First-principles data

* the gas-phase reaction [GaMe2Cl]2 → 2 GaMe2Cl: ωB97M-V//PBE0-D3(BJ) dissociation enthalpy (T = 298 K) 107.7 kJ mol⁻¹, reaction Gibbs free energy at 298 K and 1 bar 54 kJ mol⁻¹, reaction Gibbs free energy at 500 K and 1 bar 17 kJ mol⁻¹, reaction Gibbs free energy at 700 K and 1 bar -19 kJ mol⁻¹
* gas-phase reaction [GaI]2 → 2 GaI: CCSD(T)//PBE0-D3(BJ) dissociation enthalpy (T = 298 K) 64.8 kJ mol⁻¹
* gas-phase reaction Cu2(iPr-amd)2 → 2 Cu(iPr-amd), iPr-amd: N,N'-diisopropylacetamidinate: PBE0-D3(BJ) (remark: not checked against measurements) ΔH_298 of dissociation 409.5 kJ mol⁻¹, entropy change of the reaction at 298 K and 1 bar 244 J/(mol K)
* the gas-phase reaction [SnEt2]2 → 2 SnEt2: ωB97M-V//PBE0-D3(BJ) dissociation enthalpy (T = 298 K) 124.7 kJ mol⁻¹, reaction Gibbs free energy at 298 K and 1 bar 72 kJ mol⁻¹, reaction Gibbs free energy at 500 K and 1 bar 34 kJ mol⁻¹, reaction Gibbs free energy at 700 K and 1 bar -4 kJ mol⁻¹